Simulation summary

formula  space group  case  method  remark  result
SrTl3  -  (111) film, about 8 Å thick, with La for the outermost Sr  GGA-PBEsol  -  mean distance to the nearest neighbour 3.342 Å; height between the outermost atoms 5.720 Å; distance from a replaced site to the nearest atom of the rest of the film 3.342 Å
Rb2GeClBr3  Immm  neutral Cl vacancy, 35-atom cell, from the pure elements  vdW-DF2  doubtful: it includes the strain energy of another functional's geometry  formation energy 2.91 eV
cubic CoFe2Ge  F-43m, No. 216  (110) surface plane, d_slab = 4.0 Å  GGA-PBEsol  -  largest spin moment on one atom 2.739 μB
cubic H6KRhSr  F-43m, No. 216  (110) surface plane, d_slab = 5.4 Å  r2SCAN+D3(BJ)-ATM  -  surface energy 0.49 J/m2
Nb2Te3  P21/m  (110) surface, 9.5 Å film  r2SCAN+D3(BJ)-ATM  doubtful: it includes the strain energy of another functional's geometry  surface energy 1.01 J/m2
triclinic N2Zr5  P-1, No. 2  neutral Zr vacancy (V_Zr) (site 1 of 3), N-rich environment, 28 atoms per supercell  r2SCAN+D3(BJ)-ATM  -  formation energy 2.28 eV
MgHg2SeTe2  Cm  -  MS0  doubtful: the gap is so narrow that the bands may be inverted  hole mass (harmonic mean over directions) 0.075 m_e
tetragonal BiGaPt2Zr2  I-42d, No. 122  -  MS0  -  mean electron effective mass 0.86 m_e
tetragonal As4GeSnZn2  I-4, No. 82  (100) surface plane, d_slab = 5.7 Å  GGA-PBEsol  -  electron affinity 4.81 eV
trigonal MgSe4Te2Zn5  P31m, No. 157  (10-10) surface plane, d_slab = 12.4 Å  HISS  doubtful: it includes the strain energy of another functional's geometry  surface energy 0.29 J/m2
BrOSc  -  neutral Br vacancy (V_Br) in a sheet, supercell of 24 atoms  r²SCAN  doubtful  ionization energy 4.54 eV
tetragonal Cd3S4Sn  P4/mmm, No. 123  P substituting for S (P_S) (next to 5 Cd and 1 Sn), sublattice concentration 1/16  optB88-vdW  doubtful  density of states within about 0.4 eV of the Fermi level 0.160 states/eV per atom
orthorhombic Mg3O8Sn2Zn  Imm2, No. 44  neutral Mg vacancy (V_Mg) (6-fold site), 28-atom supercell, elemental reference states  r²SCAN  -  formation energy 8.98 eV
Ca2BN2F  Pnma  Ni substituting for B, 1 in 8  HSE  -  substitution energy 4.91 eV
trigonal AlAs8Ga7  P3m1, No. 156  -  r²SCAN  -  lattice constant a 3.996 Å; lattice constant c 26.35 Å
tetragonal Bi2HgSn2  P4/mbm, No. 127  (100) surface plane, d_slab = 12.9 Å  vdW-DF-cx  -  surface energy 0.46 J/m2
tetragonal O5SiSr3  I4/mcm, No. 140  -  r²SCAN  -  lattice constant a 6.867 Å; lattice constant c 10.81 Å
monoclinic Ge6Ni5Ti5  Pm, No. 6  neutral antisite Ge on the Ni sublattice (Ge_Ni) (site 2 of 4), supercell of 32 atoms  DFT-LDA  -  density of states within about 0.4 eV of the Fermi level 0.629 states/eV per atom
orthorhombic Ag3Ni4Pd  Fmmm, No. 69  -  GGA-PBEsol  -  net magnetic moment 0.23 μB/atom
tetragonal Nb3Sn8Ta  P422, No. 89  -  HSE  -  formation energy -0.11 eV/atom
rhombohedral CdMgTe5Zn3  R3m, No. 160  (11-20) surface plane, d_slab = 4.4 Å  vdW-DF2  -  calculated band gap 2.05 eV
Ga2S2Te  R-3m  sheet, 1 layer  r2SCAN+D4  -  cleavage energy 0.28 J/m2
rhombohedral CGePb2  R3m, No. 160  (11-20) surface plane, d_slab = 6.1 Å  GGA-PBEsol  -  density of states within about 0.2 eV of the Fermi level 0.328 states/eV per atom
monoclinic HfSe2Te2Zr  Pm, No. 6  -  r²SCAN  -  density of states within about 0.4 eV of the Fermi level 0.146 states/eV per atom